CsHg2GaSe4, (001) film, about 9 Å thick (on the ordered crystal's own axes), with Cd for the outermost Hg by DFT (r2SCAN) → ionization energy 5.72 eV
Mg$_{2}$MnCl$_{6}$ (C2/m, monoclinic), sheet, 2 layers by hybrid DFT (HSE06) → ionization energy 7.86 eV